Computed values

DFT-PBEsol predicts that polar orthorhombic (Pca21) Hf0.5Zr0.5O2 with Y on 6.25% of the cation sites and Ta on 6.25% of the cation sites ((001) film, 0% biaxial strain, Hf14Zr14Y2Ta2O64 SQS cell, homogeneous polarization switching via Pbcm with O crossing the cation planes) (remark: not checked against measurements) has a ΔEsw (switching barrier) of 150.1 meV per formula unit, an energy of the switched state relative to the initial state, with the dopant sites unchanged of 0.0 meV per formula unit and a c-axis spontaneous polarization, half the polarization change on switching of 67.3 μC/cm². DD-PBE0 predicts that H interstitial in amorphous In-Hf-O (In:Hf = 5:1) (sample-averaged, Fermi level at the conduction band minimum (n-type limit), ½H2 reference) (remark: a learned potential made the glass; the activation energy is too high, to judge by measurements on In-Ga-Zn oxides) has a combined formation (lowest) and long-range migration energy, E_f + Eb, in the +1 charge state of 0.56 eV. DFT-HSE06 predicts that substitutional rhodium on the silicon site (Rh_Si) in 3C-SiC (N↑ − N↓ equivalent to 0 μB at q = +1 and 1 μB at q = 0) (remark: such values missed their lab check) has a reorganization energy in charge state +1, from the optimized geometry of charge state 0 of 0.31 eV, a Huang–Rhys factor S for relaxation in charge state +1 from the geometry of charge state 0 of 4.5, an effective phonon energy at charge +1, +1/0 configuration coordinate of 59 meV, a reorganization energy in charge state 0, from the optimized geometry of charge state +1 of 0.32 eV, a Huang–Rhys factor S for relaxation in charge state 0 from the geometry of charge state +1 of 4.5 and an effective phonon energy at charge 0, +1/0 configuration coordinate of 62 meV. r2SCAN ΔSCF on r2SCAN+rVV10 geometries gives a C atom (in a molecule with no bond to the surface; bonded to 3 H and C; one of 3 alike) of intact adsorbed B(OEt)3 on α-cristobalite SiO2(101) surface with 4.9 single silanol groups per nm² (at a coverage of 0.61/nm²) (remark: its lab check passed, but had no case like this) a C 1s binding energy (referenced to the vacuum level of the adsorbate-free surface, calibrated to one measured line) of 290.72 eV. r2SCAN on r2SCAN+rVV10 geometries predicts that intact adsorbed N2H4 on amorphous HfO2 bearing 6.7 fluorine atoms per square nanometer (at a coverage of 0.84/nm²) (remark: one small patch, and a learned potential made the glass; the surface is metastable, as it has a lower form; a bond of the surface opens) has a ΔVL on adsorption with respect to the adsorbate-free substrate of -0.88 eV. transition-state theory on rev-vdW-DF2 with r2SCAN+rVV10's prefactor gives a single Sb adatom on bare NiAl(110) (remark: the same calculation in r2SCAN+rVV10 missed its lab check on barriers) a site-to-site jump frequency per path along the easiest direction at 25 °C of 17000 s⁻¹, a site-to-site jump frequency per path along the easiest direction at 100 °C of 740000 s⁻¹, a site-to-site jump frequency per path along the easiest direction at 250 °C of 5.6e+07 s⁻¹ and a site-to-site jump frequency per path along the easiest direction at 400 °C of 6.2e+08 s⁻¹. r2SCAN+rVV10 predicts that polar orthorhombic (Pca21) HfO2 with Mg on 3.12% of the cation sites and Ta on 6.25% of the cation sites (σ = 0, Hf29Ta2MgO64 SQS (one configuration), homogeneous P reversal through Pbcm, O anions traversing the metal planes) (remark: not checked against measurements) has a ΔEsw (switching barrier) of 163.0 meV per formula unit, an energy of the switched state relative to the initial state, with the dopant sites unchanged of -1.2 meV per formula unit and a c-axis spontaneous polarization, half the polarization change on switching of 68.6 μC/cm². B3LYP-D4/C-PCM with no outer waters predicts that the [Zr(C2H3O2)2(H2O)4]²⁺ complex in water (dodecahedral, singlet, ligand bound by 4 carboxyl O; ligand, in any protonation state: acetate) has an oxygen–hydrogen bond length for the most positive hydrogen of 0.972 Å, a vibrational ZPE of 523.7 kJ mol⁻¹ and a Zr coordination number of 8.